Computed values

With r2SCAN+rVV10//rev-vdW-DF2, we obtain for CHCHO* → C₂H₂* + O* on Rh(100) (remark: the same calculation in rev-vdW-DF2 missed its lab check) an activation barrier from the adsorbed reactant of 1.21 eV.

Calculations on the reaction Ir(hfac)(CO)2* → Ir(hfac)(CO)* + CO* on Ir(211) precovered with 7.7 CO per nm² (1.82 nm² cell, hfac: hexafluoroacetylacetonate) with optB88-vdW//rev-vdW-DF2 (remark: the same calculation in rev-vdW-DF2 missed its lab check on clean surfaces' barriers; it may split as it lands) yield an activation barrier from the adsorbed reactant of 0.21 eV.

Calculations on the reaction Ru(acac)2(CO)2* → Ru(acac)2(CO)* + CO* on Al-terminated RuAl(100) (acac: acetylacetonate) with optB88-vdW//rev-vdW-DF2 (remark: the same calculation in rev-vdW-DF2 missed its lab check; the barrier may be far too high, as the path may not begin at the reactant's lowest pose) yield an activation barrier from the adsorbed reactant of 2.42 eV.

With rev-vdW-DF2, we obtain for the reaction HCOOH* → CHOH* + O* on Ru(0001) precovered with 1.3 (Cp) per nm² (1.59 nm² cell) (remark: this method missed its lab check on clean surfaces' barriers) an activation barrier from the adsorbed reactant of 0.79 eV.